DFT results

CrNi5Cu2 [No. 139] by HSE06 (remark: doubtful: it relaxed to a cell whose proportions differ from the given one's by over 8%) → formation enthalpy 0.02 eV atom⁻¹
NbMnFe [No. 74], +1% [100] uniaxial strain by PET-OMat-S (machine-learned potential) → V/N 13.1 Å3/atom